Formula  Case  Functional  Remark  Result
HfO$_{2}$(001) (monoclinic, fluorinated, bridging F: 7.6 nm⁻²)  surface O atom (bonded to 2 Hf, and to Si of the adsorbate; level with the adsorbate-free surface's top heavy atom) beside reacted SiCl4 (split into Cl3Si (on Hf and O) and Cl (on Hf)), adsorbed at an areal density of 0.95/nm²  r2SCAN on r2SCAN+rVV10 geometries  one of several forms of this termination; the surface is metastable, as it has a lower form; other products may be lower  ground-state Bader charge of O -1.49 e; q$_{Bader}$(O) with the core hole (hole charge included) -0.88 e
GaN (P63mc) with Hg on 1.39% of the Ga sites (6.1×10²⁰ cm⁻³)  periodic array of neutral dopants, at the undoped r2SCAN lattice, no spin-orbit coupling  r2SCAN  not checked against measurements; its carriers are neither clearly free nor bound; the valence band edge is ill-defined  calculated ⟨E⟩ − E$_{v}$ of the minority-spin impurity band in the bandgap 0.14 eV; calculated bottom of the in-gap minority-spin impurity band, measured from the valence band maximum 0.06 eV; calculated height of the minority-spin in-gap dopant band top above the VB edge 0.23 eV; filling fraction of the minority-spin dopant-induced band in the bandgap 51 %; degree of localisation on Hg of the minority-spin impurity band in the gap 13 %; contribution of the atoms neighboring Hg to the minority-spin in-gap impurity band 38 %
Cl-passivated Ge(111), one Cl per top Ge, with 7.2 nm⁻² O added by adsorption  reaction H2O(g) → O(surface) + H2(g), 1.25 nm² surface cell  r2SCAN+rVV10  this method missed its lab check on metals; a rebuilt layer, which a real surface needn't reach  average reaction energy from zero to this coverage 0.22 eV
reaction Al(N(CH3)2)2(iPr-amd)* → Al(N(CH3)2)2* + iPr-amd* on Al-terminated NiAl(100)  iPr-amd: N,N'-diisopropylacetamidinate  harmonic transition-state theory on rev-vdW-DF2  this method missed its lab check on barriers  log10(k$_{f}$/s⁻¹) at 200 °C 5.2; log10(k$_{f}$/s⁻¹) at 300 °C 6.6; log10(k$_{f}$/s⁻¹) at 400 °C 7.6; lg(k$_{rev}$/s⁻¹) at 300 °C, site-normalised, unit coverages -3.2; common logarithm of the reaction probability per molecule striking the surface from the gas at 300 °C 0.0
free-standing rutile (P42/mnm) SnO$_{2}$(110) slab with 6 cation layers  2×1 surface cell, unpassivated surfaces, 2 N_O and 1 V_O per 43 Å² supercell, dopants in the next-to-outermost cation layer  r2SCAN+rVV10  not checked against measurements; the k-mesh can miss a band edge  ionization energy of the surface near the dopants 7.91 eV; energy from the valence band maximum to the vacuum level at the far face 7.73 eV; electron affinity χ on the dopant side 6.74 eV; electron affinity χ on the far side of the film 6.56 eV; calculated band gap (counting any surface states) 1.17 eV
C on Al's site near the interface of amorphous Al2O3 on amorphous InGa3Zn2O8  0.6 Å into the amorphous InGa3Zn2O8 from interface 1, at a site bonded to 5 O, Fermi level at the VBM of amorphous InGa3Zn2O8, against graphite and fcc Al  r2SCAN  one site in one model; not converged with the cell's size; not checked against measurements  formation energy of the defect with charge q = +1 4.25 eV
regular near-interface Ge–Ge bond in GeO$_{2}$/Ge(001) model 2  0.0 Å into the Ge from interface 1, total charge 0, reaction: Ge-Ge + H2 → Ge-H + H-Ge  r2SCAN  one path at one site in one model; not checked against measurements  E$_{IS}$ − E(site⁰) − E(H$_{2}$, gas) 0.28 eV; energy at the top of the minimum-energy path relative to the unreacted neutral site and isolated H$_{2}$ 2.41 eV; energy of the final state with respect to the neutral site plus free H$_{2}$ 0.83 eV
bare GaN(10-10)  ordered monolayer of the carboxylic acid C12H25NO2 (R-COOH → RCOO* + H*, R = 11-aminoundecyl, H* on a surface anion), 4.06 molecules per nm², 2 per cell  optB88-vdW on rev-vdW-DF2 geometries  this kind of calculation missed its lab check; such changes were mostly too negative  Φ$_{coated}$ − Φ$_{uncoated}$ (step in E$_{vac}$ at zero band bending) -0.83 eV
titanium diffusion along the (001) Σ5 twist boundary in fcc Rh  -  PBEsol  the same calculation in r2SCAN missed its lab check  activation energy for diffusion along [310] (including any defect formation energy) 2.05 eV; activation energy for diffusion along [$\bar{1}$30] (including any defect formation energy) 2.06 eV
near-interface V_O in a HfO$_{2}$/SiO$_{2}$/Si(001) heterostructure  0.9 Å into the amorphous HfO2 from interface 3, the second interface of SiO2 with HfO2, at a site bonded to 2 Hf + 1 Si, Fermi level at the VBM of Si, against O2 molecules  HISS  one site in one model; includes a wider rearrangement of the stack; its rebonding leaves an atom further out short of a bond; not converged with the cell's size; a lower structure may be missing; not checked against measurements  formation energy of the defect with charge q = +2 4.53 eV
amorphous In-Ga-O with In:Ga = 1:2  O atom (bonded to 3 In and 1 Ga; 3.88 Å from the defect) at interstitial H (charge -1; as a hydroxyl; nearest metals Ga at 2.4 Å, Ga at 2.6 Å, In at 2.7 Å, Ga at 2.9 Å and In at 2.9 Å)  LAK on r2SCAN geometries  such values missed their lab check; a learned potential made the glass; metals trap two of the electrons, and in HSE06 such forms are almost never as stable as charge +1; includes a lasting rearrangement of the glass  ¹⁷O QCC (C_Q) -1.94 MHz
amorphous Ga-Zn oxide (Ga:Zn = 1:2)  O atom (bonded to 1 Ga and 2 Zn at 1.81 to 1.95 Å), defect-free, quenched sample 5  HSE06 on r2SCAN geometries  such values missed their lab check; a learned potential made the glass  ¹⁷O QCC (C_Q) 4.56 MHz